KCa3GaAl2Ge3O14 (space group Cm), gap: G0W0 / the Bethe-Salpeter equation (on r2SCAN's bands) / BSE binding energy of the lowest singlet exciton 0.720 eV / energy of the first bright exciton relative to the lowest singlet exciton 0.000 meV / splitting between the lowest singlet and the first non-dark singlet 0.000 meV / total oscillator strength of the first bright excitonic transition 0.24 per nm³ / f_osc (first bright exciton, optimal polarization) 0.7 per nm³ / ΔE_ST 171.2 meV
Ca2Ti3O8 (space group Cmmm), gap: G0W0 / the Bethe-Salpeter equation (on r2SCAN's bands) / BSE binding energy of the lowest singlet exciton 0.420 eV / splitting between the lowest singlet and the first non-dark singlet 180 meV / ΔE_ST 5.2 meV
CsRb4Li4Mg6H7F14 (space group No. 65) / the Bethe-Salpeter equation (on r2SCAN's bands) / BSE binding energy of the lowest singlet exciton 1.167 eV / ΔE_ST 1532.4 meV / splitting between the lowest singlet and the first non-dark singlet 0.000 meV
CsTaBr6 (space group No. 148) / the Bethe-Salpeter equation (on r2SCAN's bands) / BSE binding energy of the lowest singlet exciton 1.334 eV / energy of the first bright exciton relative to the lowest singlet exciton 363 meV / splitting between the lowest singlet and the first non-dark singlet 356 meV / total oscillator strength of the first bright excitonic transition 0.14 per nm³ / f_osc (first bright exciton, optimal polarization) 0.4 per nm³ / ΔE_ST 213.3 meV
β-K2SO4-type Rb2ZnBr4 / the Bethe-Salpeter equation (on r2SCAN's bands) / BSE binding energy of the lowest singlet exciton 0.764 eV / energy of the first bright exciton relative to the lowest singlet exciton 0.000 meV / splitting between the lowest singlet and the first non-dark singlet 0.000 meV / total oscillator strength of the first bright excitonic transition 1.34 per nm³ / f_osc (first bright exciton, optimal polarization) 4.0 per nm³ / ΔE_ST 302.2 meV
TlH2PO4 (space group No. 2) / the Bethe-Salpeter equation (on r2SCAN's bands) / BSE binding energy of the lowest singlet exciton 0.888 eV / ΔE_ST 540.2 meV / f_osc (first bright exciton, optimal polarization) 7.5 per nm³ / total oscillator strength of the first bright excitonic transition 2.49 per nm³ / splitting between the lowest singlet and the first non-dark singlet 215 meV / energy of the first bright exciton relative to the lowest singlet exciton 215 meV
Rb3Li4Mg4H5F10 (space group No. 65) / the Bethe-Salpeter equation (on r2SCAN's bands) / BSE binding energy of the lowest singlet exciton 1.474 eV / ΔE_ST 1111.9 meV / f_osc (first bright exciton, optimal polarization) 20.2 per nm³ / total oscillator strength of the first bright excitonic transition 6.75 per nm³ / splitting between the lowest singlet and the first non-dark singlet 0.000 meV / energy of the first bright exciton relative to the lowest singlet exciton 0.000 meV
Si3O6At (space group C2/m) / the Bethe-Salpeter equation (on r2SCAN's bands) / BSE binding energy of the lowest singlet exciton 2.465 eV / energy of the first bright exciton relative to the lowest singlet exciton 1901 meV / splitting between the lowest singlet and the first non-dark singlet 222 meV / total oscillator strength of the first bright excitonic transition 0.25 per nm³ / f_osc (first bright exciton, optimal polarization) 0.7 per nm³ / ΔE_ST 593.0 meV
rhombohedral Ba2BiSbO6 / the Bethe-Salpeter equation (on r2SCAN's bands) / BSE binding energy of the lowest singlet exciton 0.370 eV / ΔE_ST 143.2 meV / f_osc (first bright exciton, optimal polarization) 5.3 per nm³ / total oscillator strength of the first bright excitonic transition 3.51 per nm³ / splitting between the lowest singlet and the first non-dark singlet 0.000 meV / energy difference ΔE between the lowest bright exciton and the lowest singlet state 0.000 meV
GaSeCl (space group No. 164) / the Bethe-Salpeter equation (on r2SCAN's bands) / BSE binding energy of the lowest singlet exciton 0.163 eV / energy of the first bright exciton relative to the lowest singlet exciton 0.000 meV / splitting between the lowest singlet and the first non-dark singlet 0.000 meV / total oscillator strength of the first bright excitonic transition 1.09 per nm³ / f_osc (first bright exciton, optimal polarization) 1.6 per nm³
SmHgW2O8 (space group No. 2) / the Bethe-Salpeter equation (on r2SCAN's bands) / BSE binding energy of the lowest singlet exciton 0.766 eV / energy of the first bright exciton relative to the lowest singlet exciton 0.000 meV / total oscillator strength of the first bright excitonic transition 1.42 per nm³ / f_osc (first bright exciton, optimal polarization) 4.3 per nm³ / ΔE_ST 639.2 meV
MgSeO3 (space group Pnma) / the Bethe-Salpeter equation (on r2SCAN's bands) / BSE binding energy of the lowest singlet exciton 1.121 eV / energy of the first bright exciton relative to the lowest singlet exciton 135 meV / splitting between the lowest singlet and the first non-dark singlet 135 meV / total oscillator strength of the first bright excitonic transition 2.07 per nm³ / f_osc (first bright exciton, optimal polarization) 6.2 per nm³ / ΔE_ST 838.7 meV